Q: What does phonons alone in r2SCAN, at 300 K give for Sc4SiPS2 [I4/mmm]?
A: The mean free path of conduction electrons at room temperature with the r2SCAN meta-GGA is 12.4 nm.

Q: What does DFT-r2SCAN give for a (011̄1)-oriented surface of Pt₂Ga₂Al [P3m1, no. 156]?
A: The surface energy per unit area is 0.98 J/m2.

Q: What does r2SCAN+rVV10 give for the (101) surface of Ag3PS4 [Pmn21]?
A: The surface energy per unit area is 0.44 J/m2.

Task: estimate the DFT-r2SCAN result for Pm5Ni2 [C2/c].
Answer: unscreened plasma frequency ωp from the r²SCAN functional 1.99 eV, line resistivity at 8 nm linewidth and 300 K (square cross-section, r2SCAN) 267.0 μΩ·cm, ρph(77 K) from Ziman's resistivity formula 54.79 μΩ·cm, Drude momentum relaxation time at room temperature calculated with r²SCAN 5.0 fs, r2SCAN relative temperature coefficient of the electron-phonon resistivity, d(ln ρ)/dT, at room temperature 0.341 % per K and resistivity anisotropy ρ_max/ρ_min (r2SCAN) 1.10

Q: What does DFT-r2SCAN give for FeBe₃AlB [R3m, no. 160]?
A: The magnetic moment per atom is 0.00 μB per atom.

Task: estimate the r2SCAN+D4 result for WSiTe [P4/nmm, no. 129].
Answer: heat of formation -0.05 eV atom⁻¹

Task: estimate the DFT-r2SCAN result for ordered Ga₀.₅Al₀.₅P [Cm, no. 8].
Answer: shear modulus G 46 GPa and E 114 GPa

Q: What does DFT-PBEsol give for ZnTiN2 [P3m1]?
A: The calculated smallest valence-to-conduction band separation at the same k-point is 1.38 eV.